Calculated properties

Task: estimate the DD-r2SCAN result for Ru_i in monoclinic HfO2 (net spin 1 μB at charge -1 and 0 μB at charge -2) (remark: one charge is never the lowest (negative U); such values missed their lab check).
Answer: vertical emission energy if radiative (electron capture at charge -1) 0.26 eV and vertical photoionization energy (electron release from charge -2) 2.24 eV